Calculations on the point defect Ta_i in monoclinic ordered Sc0.125Al0.875N (#8) (an ordered alloy) with r2SCAN (remark: the spin is unsure; a lower state may be missing) yield a local moment on the Ta atom (charge 0, in its PAW sphere) of 0.39 μB.
Calculations on the point defect Ta_i in cubic ordered Ga0.25Al0.75P (#215) (an ordered alloy) with r2SCAN (remark: the spin is unsure; a lower state may be missing) yield a local moment on the Ta atom (charge +2, in its PAW sphere) of 1.44 μB, a local moment on the Ta atom (charge +1, in its PAW sphere) of 1.00 μB and a local moment on the Ta atom (charge 0, in its PAW sphere) of 0.52 μB.